{"compound": "a-InGaZnO4 model prepared by cooling at 3 K/ps", "system": "O atom (bonded to 2 In, 1 Ga and 1 Zn at 1.85 to 2.38 Å), defect-free, quenched sample 2", "method": "HSE06 on r²SCAN geometries", "remark": "such values missed their lab check; a learned potential made the glass; the sign means little, as η is near 1", "quadrupole coupling C_Q of ¹⁷O [MHz]": 2.85}